Simulation summary

We ran HSE06 hybrid DFT on MgTiZnGa (Pmmm) and found that its calculated energy gap is 0.00 eV.

When NaRbO2 (Imm2) is calculated with r2SCAN meta-GGA, the volume per atom is 19.1 Å3/atom.

We ran MS-PBEl on Zr2AuAg (Cmmm) and found that its heat of formation is -0.35 eV/atom.

We ran PET-OMat-S (machine-learned potential) on Al2B4N3P3 (C222) (+3% [100] uniaxial strain) and found that its isotropic average of the lattice thermal conductivity tensor at 300 K is 22.31 W m⁻¹ K⁻¹ and its κl,avg (300 K, no isotope scattering) is 22.52 W m⁻¹ K⁻¹.

When Ga2Se2Te (I41md) ((110) plane strained biaxially by -4.5%) is calculated with DFT (PBEsol), the E_strain is 16.47 meV atom⁻¹ and the mean in-plane normal stress in the tension-positive convention is -2.138 GPa.

We ran SOGGA on Nb2CdCl6 (C2/m) (remark: doubtful: it includes the strain energy of another functional's geometry) and found that its heat of formation is -1.10 eV/atom.

When Sr2Ag2Se3 (C2/m) is calculated with HSE06 hybrid DFT, the heat of formation is -1.33 eV/atom.

We ran HSE06 hybrid DFT on YPdZnGa2 (I-4m2) and found that its calculated energy gap is 0.00 eV.

When GeSi5C2 (Amm2) is calculated with HSE06 hybrid DFT, the volume per atom is 15.0 Å3/atom.

We ran r2SCAN meta-GGA on MgZnCd5Te7 (Cm) and found that its calculated energy gap is 1.42 eV.

We ran HSE06 hybrid DFT on LuScAl4S8 (C2/m) (remark: without LO-TO splitting) and found that its top zone-centre optical mode is 395 cm-1.

When AuAlSe2 (I-42d) (on the lattice of AgAlSe2) is calculated with evGW@r²SCAN, the calculated energy gap is 1.20 eV.

When Y2AsN (P4/mmm) (at a pressure of 5 GPa) is calculated with HSE12, the volume per atom is 18.9 Å3/atom.

We ran DFT (PBEsol) on TiIrCoAl (F-43m) (at a pressure of 8 GPa) and found that its lowest Γ-point phonon frequency excluding acoustic modes (imaginary reported as negative) is 200.0 cm-1.

We ran HISS on HfZrZnAg (P4mm) and found that its mean density of states in a window of roughly ±0.2 eV centred on EF is 0.233 states/eV per atom and its average Fermi velocity is 6.641 10⁵ m/s.

We ran DFT (PBEsol) on HfZrGe (P4/nmm) and found that its resistivity ρ at 300 K is 31.0 μΩ-cm.